crystal, case, functional, remark, adsorbate Si–H bond length [angstrom]
SiH4 adsorbed on Si-terminated NbSi2(10-12) precovered with 16.3 F per nm², 1.53 nm² cell, rev-vdW-DF2, the surface itself rearranges; it may split as it lands; the layer has a lower arrangement that the search missed; may include a further rebuilding of the surface, 1.49